(101) surface of α-cristobalite SiO<sub>2</sub> with a single-silanol density of 4.9 nm⁻², C atom (in C9H17HfN2O3; bonded to 2 H, N and O) of the adsorbed product of the step O-Hf(C5H5)(NMe2)2* + O3 → O-Hf(C5H5)(NMe2)(NMeCH2-OOOH)* (earlier: HfCp(NMe2)3 binds at O-H and loses NMe2 as HNMe2), coverage 0.61 per nm²
functional: r2SCAN on r2SCAN+rVV10 geometries
remark: the product may have lower forms
Bader charge of C (ground state): 0.93 e
Bader charge of C (with the core hole, counting its charge): -0.25 e
adsorbate's gain of Bader electrons with the core hole (which overstates the charge transfer): 0.10

adsorbate-free Mo(110), C atom (in C2H5; bonded to 2 H and C, and to 3 Mo of the surface; one of 2 alike) of the adsorbed product of the step ZnEt* → Zn* + Et* (earlier: ZnEt2 dissociates at its bond to Et), coverage 0.89 per nm²
functional: r2SCAN on r2SCAN+rVV10 geometries
remark: the product may have lower forms
Bader charge of C (ground state): -0.48 e
Bader charge of C (with the core hole, counting its charge): -1.23 e
adsorbate's gain of Bader electrons with the core hole (which overstates the charge transfer): 0.66
range of the initial-state C 1s shifts over the like atoms (highest less lowest): 0.12 eV

Ru(0001), with a quarter layer of O in hcp hollows (2×2), C atom (in C7H9; bonded to 3 C, and to Ru of the surface) of the adsorbed product of the step Ru(EtCp)2 → Ru(EtCp)* + EtCp*, coverage 0.99 per nm²
functional: r2SCAN on r2SCAN+rVV10 geometries
remark: the product may have lower forms
Bader charge of C (ground state): -0.12 e
Bader charge of C (with the core hole, counting its charge): -1.16 e
adsorbate's gain of Bader electrons with the core hole (which overstates the charge transfer): 0.89

(-111)-oriented monoclinic HfO<sub>2</sub> after surface hydroxylation (2.3 × 10¹⁴ terminal and 2.3 × 10¹⁴ bridging OH groups/cm²), C atom (bonded to 3 H and C; one of 3 alike) of intact adsorbed GaEt3, coverage 0.76 per nm²
functional: r2SCAN on r2SCAN+rVV10 geometries
Bader charge of C (ground state): 0.02 e
Bader charge of C (with the core hole, counting its charge): -1.07 e
adsorbate's gain of Bader electrons with the core hole (which overstates the charge transfer): 0.11
range of the initial-state C 1s shifts over the like atoms (highest less lowest): 0.26 eV

Si(111), with one H on each top Si atom, C atom (in C5H9O2; bonded to 3 H and C; one of 2 alike) of reacted acetylacetone (enol) (turned into C5H9O2 (with H from the slab, on Si)), coverage 0.87 per nm²
functional: r2SCAN on r2SCAN+rVV10 geometries
remark: other products may be lower
Bader charge of C (ground state): 0.09 e
Bader charge of C (with the core hole, counting its charge): -1.08 e
adsorbate's gain of Bader electrons with the core hole (which overstates the charge transfer): 0.11